Computed values

## Fd-3m LaMg2 (111)/Pnma LaFeO3 (110)
r2SCAN+rVV10 results
minimum interfacial distance: 1.96 Å
dipole potential step across the interface: -0.0781 eV

## P63/mmc C(0001) on P2/c ScNbO4(010)
r2SCAN+rVV10 results
minimum interfacial distance: 2.99 Å
dipole potential step across the interface: -0.262 eV

## Fm-3m Ir(110) on F-43m SiC(110)
r2SCAN+rVV10 results
minimum interfacial distance: 2.08 Å
dipole potential step across the interface: -0.176 eV

## Cmcm ZrSi2 (010)/Pm-3m SrMnO3 (100)
r2SCAN+rVV10 results
minimum interfacial distance: 2.07 Å
dipole potential step across the interface: -2.48 eV

## P63/mmc Mg(0001) on P63mc CdS(0001)A
r2SCAN+rVV10 results
minimum interfacial distance: 2.43 Å
dipole potential step across the interface: -0.754 eV

## I4/mmm Pt2Si (101)/C2/m AlNbO4 (001), fit 2
r2SCAN+rVV10 results
minimum interfacial distance: 2.34 Å
dipole potential step across the interface: 0.541 eV

## Fm-3m Au (100)/I-42d AgAlSe2 (110), fit 3
r2SCAN+rVV10 results
minimum interfacial distance: 2.47 Å
dipole potential step across the interface: 0.00336 eV

## P-3m1 CaMg2As2 (0001)/Fd-3m Si (111)
r2SCAN+rVV10 results
minimum interfacial distance: 2.48 Å

## C2/m CuAl (10-1)/Fm-3m SrO (100)
r2SCAN+rVV10 results
minimum interfacial distance: 1.85 Å
dipole potential step across the interface: 2.99 eV

## R-3m Sb (01-15)/Pnma SrCaSi (001)
r2SCAN+rVV10 results
minimum interfacial distance: 2.59 Å
dipole potential step across the interface: 1.85 eV

## Pm-3m SrHg (110)/Pnma CaSnO3 (001)
r2SCAN+rVV10 results
minimum interfacial distance: 2.39 Å
dipole potential step across the interface: -1.25 eV

## P63cm GdInO3 (10-10)/F-43m BP (100)
r2SCAN+rVV10 results
minimum interfacial distance: 1.33 Å
dipole potential step across the interface: -1.64 eV

## I41/amd In2S3 (001)/R-3c LaAlO3 (01-12)
r2SCAN+rVV10 results
minimum interfacial distance: 2.04 Å

## Fddd BaAu2P4 (001)/C2/m In2Ge2O7 (111)
r2SCAN+rVV10 results
minimum interfacial distance: 1.60 Å

## Cmmm Nb5B6 (010)/Fm-3m Mg2Si (111)
r2SCAN+rVV10 results
minimum interfacial distance: 2.32 Å
dipole potential step across the interface: 0.881 eV

## P-4m2 Ga2AsP (001) [zincblende (100)]/I-42d SiO2 (001)
r2SCAN+rVV10 results
minimum interfacial distance: 1.80 Å